Calculated properties

* tetragonal lead titanate (P4mm), under biaxial strain of -3.6% in the (110) plane, other dimensions fixed: vdW-DF-cx (remark: doubtful) effective mass of electrons 0.82 m0